| formula | symmetry | case | theory | remark | result |
|---|---|---|---|---|---|
| Cu2Sr2Zn | C2/m, no. 12 | lithium dopant on a copper site (Li_Cu), site fraction 1/14 | r2SCAN | - | density of states within about 0.4 eV of the Fermi level 0.517 states/eV per atom |
| LaMg2Si2 | I4/mmm, no. 139 | arsenic dopant on a silicon site (As_Si), doped with 6.25% arsenic | AM05 | - | density of states within about 0.4 eV of the Fermi level 0.421 states/eV per atom |
| Al7Co5Cu2 | P4/mmm, no. 123 | - | PBEsol | - | density of states within about 0.4 eV of the Fermi level 0.421 states/eV per atom |
| Hf4N4Nb | I4/m, no. 87 | neutral niobium on the hafnium site (Nb_Hf), 36-site supercell | PBEsol | - | density of states within about 0.4 eV of the Fermi level 0.331 states/eV per atom |
| B2InO6Sr | R-3, no. 148 | neutral vacant boron site (Va_B), 40-site supercell | HISS | - | density of states within about 0.4 eV of the Fermi level 0.334 states/eV per atom |
| InAl5P4Sb2 | P3m1 | - | HSE06 | - | density of states within about 0.4 eV of the Fermi level 0.049 states/eV per atom |
| AsHfMoSi7W2 | Amm2, no. 38 | intermediate pair | PBEsol | - | density of states within about 0.4 eV of the Fermi level 0.273 states/eV per atom |
| Fe3Mn13 | Amm2, no. 38 | nickel dopant on an iron site (Ni_Fe) (next to 2 Fe and 10 Mn), site fraction 1/6 | r²SCAN+rVV10 | - | density of states within about 0.4 eV of the Fermi level 0.715 states/eV per atom; spin polarisation near the Fermi level -55.11 %; net spin moment of the cell 113.1 μB; largest spin moment on one atom 3.857 μB |
| C2SbSiTi4 | P-6m2, no. 187 | - | MS-B86bl | - | density of states within about 0.4 eV of the Fermi level 0.500 states/eV per atom |
| Al8CaCu4 | C2/m, no. 12 | tin dopant on an aluminum site (Sn_Al) (14-fold site), site fraction 1/16 | PBEsol | - | density of states within about 0.4 eV of the Fermi level 0.259 states/eV per atom |
| O4PtRu | I41md, no. 109 | neutral vacant platinum site (Va_Pt), 24-site supercell | PBEsol | - | density of states within about 0.4 eV of the Fermi level 0.548 states/eV per atom |
| Mo7N8Ru | P3m1, no. 156 | neutral hydrogen at an interstitial site (H_i), 32-site supercell | HSE06 | - | density of states within about 0.4 eV of the Fermi level 0.240 states/eV per atom |
| tetragonal N3Nb4 | - | - | optB86b-vdW | - | density of states within about 0.4 eV of the Fermi level 0.409 states/eV per atom |
| Ge2Hf3 | P4/mbm, no. 127 | indium dopant on a germanium site (In_Ge), site fraction 1/12 | r²SCAN+SOC | - | density of states within about 0.4 eV of the Fermi level 0.629 states/eV per atom |
| BiGe2Y2 | P4/mbm, no. 127 | tin dopant on a bismuth site (Sn_Bi), site fraction 1/6 | r²SCAN+SOC | - | density of states within about 0.4 eV of the Fermi level 0.473 states/eV per atom |
| CoPd5As | P4/mmm | neutral Pd-on-As antisite, 28-atom cell | PBEsol | - | density of states within about 0.4 eV of the Fermi level 0.977 states/eV per atom; net spin moment of the cell 0.000 μB; largest spin moment on one atom 2.178 μB |
| Pt7Sc | Fm-3m, no. 225 | gold dopant on a platinum site (Au_Pt) (next to 10 Pt and 2 Sc), site fraction 1/28 | r2SCAN | - | density of states within about 0.4 eV of the Fermi level 0.883 states/eV per atom |
| AgAl7 | Fm-3m, no. 225 | tin dopant on an aluminum site (Sn_Al) (next to 2 Ag and 10 Al), site fraction 1/28 | r²SCAN+D3(BJ) | - | density of states within about 0.4 eV of the Fermi level 0.315 states/eV per atom |
| AlGa7N5P3 | P3m1, no. 156 | - | vdW-DF2 | - | density of states within about 0.4 eV of the Fermi level 0.050 states/eV per atom |
| CoMn2Mo | Fm-3m, no. 225 | - | r2SCAN | doubtful | density of states within about 0.4 eV of the Fermi level 0.524 states/eV per atom; spin polarisation near the Fermi level 19.50 %; largest spin moment on one atom 2.845 μB |
| Ag8Cu | P-3m1, no. 164 | neutral copper self-interstitial (Cu_i), 36-site supercell | WC | - | density of states within about 0.4 eV of the Fermi level 0.274 states/eV per atom |
| AgAu2Mg4Rh | R-3m, no. 166 | - | HSE06 | - | density of states within about 0.4 eV of the Fermi level 0.274 states/eV per atom |
| LaO6SrTi2 | Pmn21, no. 31 | neutral lanthanum on the strontium site (La_Sr), 40-site supercell | OFR2 | - | density of states within about 0.4 eV of the Fermi level 0.339 states/eV per atom |
| Ge2SSe | P3m1, no. 156 | antimony dopant on a selenium site (Sb_Se), site fraction 1/9 | vdW-DF-C09 | - | density of states within about 0.4 eV of the Fermi level 0.118 states/eV per atom |
| Mg2Ga5 | I4/mmm | In substituting for Mg, 1 in 12 | AM05 | - | density of states within about 0.4 eV of the Fermi level 0.272 states/eV per atom |
| Au4Cu3Ni | Pmmm, no. 47 | - | r2SCAN | - | density of states within about 0.4 eV of the Fermi level 0.451 states/eV per atom |
| O3PbV | P4mm, no. 99 | nitrogen dopant on an oxygen site (N_O) (1-fold site), doped with 16.7% nitrogen | LDA | doubtful: it relaxed to a cell whose proportions differ from the given one's by over 8% | density of states within about 0.4 eV of the Fermi level 0.480 states/eV per atom; spin polarisation near the Fermi level 6.50 %; net spin moment of the cell 0.109 μB; largest spin moment on one atom 0.067 μB |
| Ge2Mn6P | P-62m, no. 189 | neutral vacant germanium site (Va_Ge), 27-site supercell | r²SCAN+rVV10 | - | density of states within about 0.4 eV of the Fermi level 0.394 states/eV per atom; spin polarisation near the Fermi level -44.05 %; net spin moment of the cell 56.3 μB; largest spin moment on one atom 3.547 μB |
| F6HgLiRb | P312, no. 149 | neutral mercury self-interstitial (Hg_i), 27-site supercell | LDA | - | density of states within about 0.4 eV of the Fermi level 0.429 states/eV per atom |
| NiSi4Ti | C2/m, no. 12 | neutral nickel on the silicon site (Ni_Si) (next to 1 Ni, 3 Si and 3 Ti), 36-site supercell | HISS | - | density of states within about 0.4 eV of the Fermi level 0.248 states/eV per atom |
| Ru4Ti5Zn | P4/mmm, no. 123 | neutral zinc on the titanium site (Zn_Ti) (site 3 of 3), 40-site supercell | r2SCAN | - | density of states within about 0.4 eV of the Fermi level 0.355 states/eV per atom |
| CuMg3Si2Y3 | P-62m, no. 189 | - | r²SCAN+SOC | - | density of states within about 0.4 eV of the Fermi level 0.327 states/eV per atom |